FeCoBaAs₂ in I4̄m2, no. 119; BLYP; density of states within about 0.2 eV of the Fermi level: 0.535 states/eV per atom
dhcp Co in P63/mmc, (10-10) surface, 8.6 Å film; r2SCAN meta-GGA; density of states within about 0.2 eV of the Fermi level: 0.791 states/eV per atom; spin polarisation near the Fermi level: -69.23 %; largest spin moment on one atom: 1.971 μB
fluorite-type titanium hydride (111) surface, film 7.7 angstroms in thickness; GGA-PBE; density of states within about 0.2 eV of the Fermi level: 0.762 states/eV per atom
ordered Hf₀.₅Zr₀.₅C (110) surface in P4/mmm, no. 123, film 4.6 angstroms in thickness; GGA-PBEsol (remark: doubtful); density of states within about 0.2 eV of the Fermi level: 0.079 states/eV per atom
WC-type molybdenum monocarbide (112̄0) surface, film 8.8 angstroms in thickness; GGA-PBE; density of states within about 0.2 eV of the Fermi level: 0.473 states/eV per atom
FeNiB in Ima2, (010) surface, 7.5 Å film; GGA-PBEsol; density of states within about 0.2 eV of the Fermi level: 0.800 states/eV per atom; spin polarisation near the Fermi level: -48.95 %; largest spin moment on one atom: 2.406 μB
Al₃CuIr (112̄0) surface in P3m1, no. 156, film 4.2 angstroms in thickness; revPBE; density of states within about 0.2 eV of the Fermi level: 0.614 states/eV per atom
CrB-type CaSi in Cmcm, (001) surface, 9.7 Å film; revPBE+D3(BJ) (remark: doubtful); density of states within about 0.2 eV of the Fermi level: 0.240 states/eV per atom
rutile vanadium dioxide (001) surface, film 4.3 angstroms in thickness; DFT-LDA; density of states within about 0.2 eV of the Fermi level: 0.412 states/eV per atom; spin polarisation near the Fermi level: 96.86 %; largest spin moment on one atom: 0.891 μB
Al₄AuPd (112̄0) surface in R3̄m, no. 166, film 8.5 angstroms in thickness; PW91; density of states within about 0.2 eV of the Fermi level: 0.439 states/eV per atom
Pd2GeSi in Pmn21, (100) surface, 3.5 Å film; GGA-PBE; density of states within about 0.2 eV of the Fermi level: 0.425 states/eV per atom
tungsten (110) surface, film 15.6 angstroms in thickness; vdW-DF-cx; density of states within about 0.2 eV of the Fermi level: 0.614 states/eV per atom